Computed values

With PBE+U, we obtain for Cr7HgO12 (chromium mercury oxide) [R-3, no. 148] an E_f of -1.98 eV per atom.

With DFT (PBEsol), we obtain for Ga4B2N3As3 [Cm, no. 8] an E_f of -0.02 eV per atom.

With rVV10, we obtain for PtS2 (platinum sulfide) [P63/mmc, no. 194] an E_f of 0.07 eV per atom. When PtS2 (P-3m1) is measured, the formation enthalpy is -108.8 kJ/mol, or -0.3759 eV/atom.

Calculations on Hf3Si3N8 [Pm, no. 6] with DFT (PBE) (remark: doubtful: it includes the strain energy of another functional's geometry) yield an E_f of -1.06 eV per atom.

Calculations on WPb2 [P6222] with AM05 yield an E_f of 1.05 eV per atom.

With DFT (PBEsol), we obtain for HfWO5 (hafnium tungsten oxide) [I4mm, no. 107] (remark: doubtful: it includes the strain energy of another functional's geometry) an E_f of -2.56 eV per atom.

With DFT (LDA), we obtain for TiSi3C4 [P3m1] (remark: doubtful: it includes the strain energy of another functional's geometry) an E_f of -0.15 eV per atom.

Calculations on PtReS2Se2 [P3m1, no. 156] with DFT (PBE) (remark: doubtful: it includes the strain energy of another functional's geometry) yield an E_f of -0.01 eV per atom.

With DFT (LDA), we obtain for RuPt2NiSi4 (ruthenium platinum nickel silicide) [Pm, no. 6] (remark: doubtful: it includes the strain energy of another functional's geometry) an E_f of -0.68 eV per atom.

Calculations on GeSiCSn [Pmm2, no. 25] with DFT (PBEsol) yield an E_f of 0.41 eV per atom.

Calculations on SrSiSb [R3, no. 146] with AM05 (remark: doubtful: it includes the strain energy of another functional's geometry) yield an E_f of -0.34 eV per atom.

Calculations on In2AlAsSb2 [I-4m2, no. 119] with DFT (r2SCAN) (remark: doubtful: it includes the strain energy of another functional's geometry) yield an E_f of -0.28 eV per atom.